Computed values

- copper antimonide (Cu8Sb), (110) surface slab, ca. 11 Å thick, outermost copper exchanged for gold: DFT-PBEsol average nearest-neighbor distance 2.565 angstrom, thickness between the outermost atoms 11.15 angstrom, nearest-neighbor distance between a substituted site and the rest of the film 2.759 angstrom
- cesium thallium chloride (Cs2TlCl5) (I4mm, tetragonal), (100) slab, 19.3 Å thick film: DFT-HSE06 average nearest-neighbor distance 2.792 angstrom, vertical distance between the film's topmost and bottommost nuclei 18.98 angstrom, shortest nearest-neighbor distance 2.455 angstrom
- Ir4CoAl5 (P4/mmm), (110) surface, 8.4 Å film: DFT-PBEsol average nearest-neighbor distance 2.507 angstrom, vertical distance between the film's topmost and bottommost nuclei 6.594 angstrom, shortest nearest-neighbor distance 2.377 angstrom
- intermetallic IrCu, (110) surface slab, approximately 8 Å in thickness, {110}-oriented in the parent tetragonal frame, silver in place of the outermost copper: DFT-PBEsol average nearest-neighbor distance 2.543 angstrom, thickness between the outermost atoms 6.436 angstrom, nearest-neighbor distance between a substituted site and the rest of the film 2.646 angstrom
- (001) CsTeSe3 surface (P21/c, monoclinic), 6.5 Å thick film: DFT-HSE06 average nearest-neighbor distance 2.656 angstrom, vertical distance between the film's topmost and bottommost nuclei 5.261 angstrom, shortest nearest-neighbor distance 2.364 angstrom
- (001) intermetallic SrMg4Ag2 surface (P42/mnm, tetragonal), 9.1 Å thick film: DFT-r2SCAN average nearest-neighbor distance 2.861 angstrom, vertical distance between the film's topmost and bottommost nuclei 6.736 angstrom, shortest nearest-neighbor distance 2.768 angstrom
- YbNiGa (Pnma), (001) surface, 14.7 Å film: DFT-r2SCAN average nearest-neighbor distance 2.567 angstrom, vertical distance between the film's topmost and bottommost nuclei 13.48 angstrom, shortest nearest-neighbor distance 2.359 angstrom
- (100) intermetallic VRh surface (Cmmm, orthorhombic), 17.3 Å thick film: DFT-r2SCAN average nearest-neighbor distance 2.451 angstrom, vertical distance between the film's topmost and bottommost nuclei 16.49 angstrom, shortest nearest-neighbor distance 2.231 angstrom
- Fe10Si, (100) film, about 10 Å thick, with Ru for the outermost Fe: DFT-PBEsol average nearest-neighbor distance 2.390 angstrom, thickness between the outermost atoms 9.545 angstrom, nearest-neighbor distance between a substituted site and the rest of the film 2.376 angstrom
- barium tin oxide (BaSn2O3) (C2/c, monoclinic), (110) slab, 15.0 Å thick film: DFT-HSE06 average nearest-neighbor distance 2.134 angstrom, vertical distance between the film's topmost and bottommost nuclei 13.53 angstrom, shortest nearest-neighbor distance 1.956 angstrom
- MgLaYAl (F-43m), (110) surface, 10.6 Å film: DFT-r2SCAN average nearest-neighbor distance 3.205 angstrom, vertical distance between the film's topmost and bottommost nuclei 8.236 angstrom, shortest nearest-neighbor distance 3.171 angstrom
- (110) intermetallic WAl surface (Fd-3m, cubic), 8.8 Å thick film: DFT-r2SCAN average nearest-neighbor distance 2.627 angstrom, vertical distance between the film's topmost and bottommost nuclei 6.816 angstrom, shortest nearest-neighbor distance 2.601 angstrom
- USi (Pnma), (010) surface, 3.5 Å film: DFT-PBEsol average nearest-neighbor distance 2.596 angstrom, vertical distance between the film's topmost and bottommost nuclei 2.362 angstrom, shortest nearest-neighbor distance 2.362 angstrom
- (11-20) intermetallic CuInSn surface (R-3m, rhombohedral), 4.5 Å thick film: DFT-r2SCAN average nearest-neighbor distance 2.663 angstrom, vertical distance between the film's topmost and bottommost nuclei 2.299 angstrom, shortest nearest-neighbor distance 2.656 angstrom
- (11-20) intermetallic SrMgPd4Sn2 surface (R-3m, rhombohedral), 6.8 Å thick film: DFT-r2SCAN average nearest-neighbor distance 2.708 angstrom, vertical distance between the film's topmost and bottommost nuclei 4.735 angstrom, shortest nearest-neighbor distance 2.552 angstrom
- Ni2CuAl4 (R3m), (11-20) surface, 4.1 Å film: DFT-r2SCAN average nearest-neighbor distance 2.413 angstrom, vertical distance between the film's topmost and bottommost nuclei 2.938 angstrom, shortest nearest-neighbor distance 2.298 angstrom